crystal	space group	system	method	remark	result
LuPdPb	P-62m, hexagonal	wavelength: 633, thickness: 10	PBE, from the optical spectrum	-	plasma frequency of the Drude term 3.32 eV
K$_2$NaAlF$_6$	Fm-3m, cubic	-	r²SCAN	-	E$_{form}$ -3.47 eV atom⁻¹
Ca$_2$HgAsP	Cmc2$_1$, orthorhombic	-	r2SCAN with spin-orbit coupling	-	CBM Rashba splitting parameter calculated with r²SCAN 0.17 eV Å; fraction of the CBM spin texture along a single axis (r2SCAN) 77 %; overall single-axis fraction of the CBM spin texture (r2SCAN) 77 %; valence-band-edge valley splitting calculated with r²SCAN 0.000 meV
MgGaF$_3$	R3m, rhombohedral	-	r²SCAN	-	dimensionless Fröhlich parameter α (electrons) 3.98; large-polaron binding energy E$_p$ (electrons) 175.6 meV; hole Fröhlich coupling constant α 8.47; mean LO-phonon energy E$_{LO}$ 42 meV; high-frequency relative permittivity used in polaron modelling 3.08; ε$_{static}$ (polaron model input) 27.4
YHPo	P-6m2	temperature: 300, bands: hse06, carriers: holes, doping: 19	r2SCAN's bands fitted to HSE06's (with spin-orbit coupling)	-	E$_{CBM}$ − E$_{VBM}$ of the bands used (HSE06+SOC) 1.49 eV
LaBe$_2$Al	R3m, rhombohedral	-	r²SCAN	-	E$_{form}$ -0.12 eV atom⁻¹
TaO(PO$_4$)	Cc, monoclinic	-	GW (G0W0 from r2SCAN)	-	calculated bandgap energy 6.11 eV
LiSnN	P6$_3$mc, hexagonal	-	r²SCAN	-	E$_{form}$ -0.24 eV atom⁻¹
ZnGa$_2$GeO$_6$	R3, rhombohedral	-	r²SCAN	-	density 6.42 g cm⁻³; energy above the lowest-energy combination of other phases 59 meV/atom; cohesive energy per atom 4.70 eV atom⁻¹
Na$_2$LuAgO$_3$	P4/mmm, tetragonal	-	r²SCAN	-	E$_{form}$ -2.05 eV atom⁻¹
BaTc$_2$P$_2$	I4/mmm, tetragonal	-	r²SCAN	the magnetic order is undecided	highest magnetic moment on any atom 0.25 Bohr magnetons; net magnetization 0.07 T; magnitude of the spin polarization at the Fermi level 19 %; lowest energy among non-FM spin configurations, referenced to FM 3 meV per magnetic atom
HgGaBSe4	I-4	-	r2SCAN+rVV10	without LO-TO splitting	highest phonon wavenumber at q = 0 (without LO–TO splitting) 575 cm-1